Calculated properties

crystal  space group  theory  me* [m0]
MgTeO4  Cmmm  r2SCAN  0.33
Rb₂NaYBr₆  P2₁/c  r²SCAN+rVV10  6.10
NiPt₂F₈  C2/m  r²SCAN+U  1.90
AuCl  P4₂/ncm  r²SCAN+rVV10  1.10
PuOBr  P4/nmm  r2SCAN  6.60
Na₂BaInF₈  P2/m  r2SCAN  25.00
Rb₂AgU₃S₈  Cm  r²SCAN+rVV10  1.30
Eu₂SeAt₂  R3̄m  r²SCAN+rVV10  0.53
Sr2ZnSbAs  P21/m  r²SCAN+rVV10  0.62
CoInZrS₃  Cmcm  r2SCAN  0.88
Hf₂CoIrBi₂  Pm  r2SCAN  0.16
LiTlMnBr6  P312  r²SCAN+U+rVV10  0.27
Rb3Zn2PdF9  P-3m1  r2SCAN  3.10
C19H15BrN2O  P-1  r²SCAN+rVV10  4.60
Ag₃PO₄  I4̄2m  r2SCAN  0.41
DyAg₅F₈  I4̄  r2SCAN  0.50